Computed values

crystal	system	method	remark	Bader charge of Sn [e]	Bader volume of Sn [Å³]	magnetic moment of Sn [μB]	distance from Sn to its nearest atom [Å]
Sn on Ta's site in amorphous Ta39Al14N47	mean over sites	DFT (r2SCAN)	a learned potential made the glass	0.27	21.1	0	2.36